First-principles data

rhombohedral Zn3CdSe3Te (R3m, rhombohedral), cell parameters taken from MgZn3Se3Te | hybrid DFT (HSE06) | calculated smallest direct gap: 1.500 eV
cubic TaAlBa2O6 (Fm-3m, cubic) | hybrid DFT (HSE06) | calculated smallest direct gap: 4.777 eV
rhombohedral NbYMg2O6 (R3, rhombohedral) | optB86b-vdW | calculated smallest direct gap: 3.788 eV
monoclinic Sn3HfO8 (P2/m, monoclinic) | DD-PBE0 | calculated smallest direct gap: 4.089 eV
monoclinic In5P3AsSb (Cm, monoclinic), (001) in-plane biaxial strain of +0.75% | hybrid DFT (HSE06) | calculated smallest direct gap: 0.579 eV
orthorhombic ZnCsI3 (Cmc21, orthorhombic) | DFT-PBEsol | calculated smallest direct gap: 3.005 eV
Li3BrICl (Cc), +1.5% biaxial strain in the (100) plane | GW (G₀W₀@r2SCAN) | calculated smallest direct gap: 7.020 eV
orthorhombic Al4PAs3 (Pmm2, orthorhombic), ε_[001] = -3%, uniaxial | rSCAN | calculated smallest direct gap: 1.524 eV
CsInS2 (C2/c) | evGW@r2SCAN | calculated smallest direct gap: 4.740 eV
trigonal CdPb2I6 (P-31m, trigonal) | DFT (LDA) | calculated smallest direct gap: 2.378 eV
rhombohedral SnHgPb2Se4 (R-3m, rhombohedral) | TPSSh | calculated smallest direct gap: 0.532 eV
monoclinic PtPdSr2H8 (C2/m, monoclinic) | hybrid DFT (HSE06) | calculated smallest direct gap: 3.108 eV | hole mass (harmonic mean over directions): 0.695 m_e
orthorhombic MgCd2S2Te (Imm2, orthorhombic) | hybrid DFT (HSE06) | calculated smallest direct gap: 1.805 eV | hole mass (harmonic mean over directions): 0.594 m_e
Sn3GeSi6 (R3m), +1.12% shear strain between [0001] and [11-20] | MS0 | calculated smallest direct gap: 0.472 eV
tetragonal ZnMgTe2 (P-4m2, tetragonal), (100) in-plane biaxial strain of +1% | DD-RSH-CAM | calculated smallest direct gap: 2.648 eV
tetragonal AlBAs2 (P-4m2, tetragonal), (001) in-plane biaxial strain of +1.5% | r2SCAN+D3(BJ) | calculated smallest direct gap: 0.788 eV